Simulation summary

1. cubic In2O3, molybdenum-fluorine pair (Mo(In)–F(i)), charge 0, spin 1, on the In site with 6 O at a mean 2.19 Å, about C1 symmetry, nucleus: In with 6 O at 2.13 to 2.22 Å, 3.35 Å from the atom with the most spin: PBEsol on HSE06 geometries (remark: the sign means little, as η is near 1) quadrupole coupling eQVzz/h of ¹¹⁵In 117 MHz